Calculated properties

DFT (PBEsol) run on CoPtCu2 (100) (I-4m2, no. 119), 3.7 Å thick film finished: density of states within about 0.2 eV of the Fermi level = 0.949 states/eV per atom, spin polarisation near the Fermi level = -48.80 %, largest spin moment on one atom = 1.694 μB